When tetragonal HfO2:Sr,Ta (P42/nmc, 6.25% Sr and 12.5% Ta relative to all cations) (0 GPa, Hf26Ta4Sr2O64 quasirandom supercell, single configuration) is calculated with DFT-HSE06 (remark: not checked against measurements; the tetragonal cell is distorted, and is tetragonal only on average), the shortest pseudocubic lattice parameter is 5.095 Å, the bpc (apc ≤ bpc ≤ cpc) is 5.121 Å and the longest pseudocubic lattice parameter is 5.160 Å.
When Hf0.5Zr0.5O2 with the monoclinic P21/c structure, Mg acceptors on 6.25% of the cation sublattice, O-site vacancies (3.12%) providing charge compensation (lattice-matched to the polar phase's (111) plane under -2% biaxial strain, own minimum-energy orientation, cation disorder from a single Hf15Zr15Mg2O62 SQS) is calculated with DFT-PBEsol (remark: not checked against measurements; the monoclinic phase is strongly distorted), the shortest pseudocubic lattice parameter is 5.051 Å, the bpc (apc ≤ bpc ≤ cpc) is 5.133 Å and the longest pseudocubic lattice parameter is 5.294 Å.